First-principles data

1. monoclinic HfO₂ (P2₁/c, #14), aluminum–nitrogen defect pair (AlHf–NO): HSE metastable (-/2-) CTL above the VBM 2.32 eV, metastable (-/2-) CTL below the CBM 3.37 eV
2. alpha-quartz SiO₂, aluminum–fluorine defect pair (AlSi–FO): HSE metastable (0/-) CTL above the VBM 7.38 eV, metastable (0/-) CTL below the CBM 0.41 eV, metastable (-/2-) CTL above the VBM 6.07 eV, metastable (-/2-) CTL below the CBM 1.71 eV
3. monoclinic ZrO₂, magnesium–nitrogen defect pair (MgZr–NO): r²SCAN metastable (4+/3+) CTL above the VBM -0.57 eV, metastable (0/-) CTL above the VBM 1.81 eV, metastable (-/2-) CTL above the VBM 1.78 eV, metastable (2-/3-) CTL above the VBM 1.69 eV
4. bixbyite In2O3 (Ia-3), C on O's site next to Mo on In's site: HSE (remark: a level of C_O–Mo_In may be missing) metastable (5+/4+) CTL above the VBM 1.14 eV, metastable (5+/4+) CTL below the CBM 1.47 eV, metastable (4+/3+) CTL above the VBM 0.89 eV, metastable (4+/3+) CTL below the CBM 1.72 eV, metastable (3+/2+) CTL above the VBM 2.04 eV, metastable (3+/2+) CTL below the CBM 0.56 eV